DFT results

RPBE gives Al at the Σ9 (221)[1-10] symmetric tilt grain boundary in fcc Rh (1.15 solute atoms per nm²) (remark: the same calculation in r2SCAN missed its lab check) an impurity segregation energy at its preferred segregation site, relative to its preferred site in bulk rhodium (negative if bound) of -0.08 eV.